Computed values

2H-tantalum diselenide [P6_3/mmc, hexagonal]; vdW-DF3-opt2; total magnetic moment per atom 0.00 Bohr magnetons per atom
magnesium boron nitride [P4/mmm, tetragonal]; r²SCAN; modulus of rigidity 60 GPa; Young's modulus 154 GPa
MoZn3 [I4/mmm, tetragonal]; r²SCAN; average volume per atom 14.3 A^3/atom
AgZn2GaS4 [I-42m, tetragonal]; HSE; theoretical smallest direct band-gap energy Eg,dir 2.65 eV; theoretical band-gap energy (incl. SOC) 2.65 eV; density ρ 4.35 g/cm^3; E_compound − E_competing phases 8 meV atom⁻¹
YCo2Ge2 [I4/mmm], (001) surface, no spin; r²SCAN; WF 2.80 eV
Zr3NbO(110) surface [Pm-3m, cubic]; r²SCAN; WF 3.08 eV
Y2GaP [Cmcm]; HSE; density ρ 4.91 g/cm^3; E_compound − E_competing phases 14 meV atom⁻¹
Ca2Ge [Pnma]; r2SCAN+rVV10; heat of formation -0.74 eV/atom
TmIr [Pm-3m, cubic]; r²SCAN (remark: 4f moments left out; the magnetic order is undecided); total magnetic moment per atom 0.03 Bohr magnetons per atom
Ga3SiCN3 [Pm], Bi on Si's site; r2SCAN, against HSE06's band edges; donor level below the CBM 1.11 eV; acceptor ionization energy 3.14 eV; min(ET − EV, EC − ET) for the deepest defect level 1.11 eV
Y2Ni2Cu15 [R-3m], interstitial H; r²SCAN; interstitial hydrogen binding energy 0.07 eV; volume change on inserting one H atom 2.1 Å³; change in total magnetic moment of the cell on adding one H atom 0.00 μ_B
RbSnS4 [P2_1/c, monoclinic]; r2SCAN+rVV10; compression modulus 23 GPa
Zr7Ge(P2O7)8 [P-1, triclinic]; PBE0; heat of formation -2.70 eV/atom
Mg3InV16O36 [P1, triclinic]; HSE; theoretical Eg 1.94 eV
Al2WO6 [P42/mnm], (110) surface; r2SCAN+rVV10; ionisation energy I at the semilocal level 8.01 eV; electron affinity (semilocal DFT) 6.01 eV
V5Se2 [I4/mmm]; r2SCAN+rVV10; average volume per atom 15.7 A^3/atom
Y2Au2Zn15 [R-3m, rhombohedral]; r²SCAN; heat of formation -0.33 eV/atom
BeTe [F-43m]; r²SCAN; modulus of rigidity 43 GPa; Young's modulus 103 GPa
Ti3GaC2 [P63/mmc], interstitial O; r²SCAN; interstitial oxygen binding energy 3.03 eV; volume change on inserting one O atom 10.4 Å³
La3Al5O12 [Ia-3d], interstitial Au; the study of a defect (r2SCAN, against HSE06's band edges); defect formation energy at mid-gap under the most favorable growth conditions 4.63 eV; interstitial incorporation energy of gold from its elemental phase, with the Fermi level at the centre of the band gap 4.63 eV
La2SnSb [Cmcm, orthorhombic]; GGA-PBEsol; modulus of rigidity 30 GPa; Young's modulus 76 GPa
Ta4Nb4Ru(110) surface [C2/m, monoclinic]; r²SCAN; WF 3.78 eV
ScMoO2 [P2_1/m, monoclinic], spin polarization neglected; r²SCAN; heat of formation -2.60 eV/atom
Ho3ONSe2(001) surface [C2/m, monoclinic]; r²SCAN (remark: perhaps lowered by a distortion); surface energy 0.76 J/m²
HoAgSeS(10-12) surface [P3m1, trigonal]; DD-RSH-CAM, as a correction to r2SCAN+rVV10 (remark: 4f levels left out); depth of the valence band maximum below the vacuum level from DD-RSH-CAM 6.08 eV; DD-RSH-CAM electron affinity 2.94 eV
Li2TmPd2 [I4/mmm, tetragonal]; r²SCAN; compression modulus 55 GPa
InGa2Te3 [C2/m, monoclinic]; r2SCAN+rVV10; total magnetic moment per atom 0.00 Bohr magnetons per atom
La3PtSn [Pnma, orthorhombic], neutral Sn-site vacancy, Sn-rich limit; r2SCAN+rVV10; defect formation enthalpy ΔHf 2.77 eV
ordered Sr0.25Ca0.75O [Pm-3m, cubic], H in an interstitial position; the study of a defect (r2SCAN, against HSE06's band edges); defect formation energy at mid-gap under the most favorable growth conditions 1.52 eV
Mn6BP [C2]; r²SCAN; total magnetic moment per atom 0.00 Bohr magnetons per atom
TlTaO3 [C2/m, monoclinic]; HSE; theoretical smallest direct band-gap energy Eg,dir 4.21 eV; theoretical band-gap energy (incl. SOC) 3.66 eV; density ρ 8.38 g/cm^3; E_compound − E_competing phases -54 meV atom⁻¹
LiMgRhGa [F-43m, cubic]; r²SCAN; heat of formation -0.53 eV/atom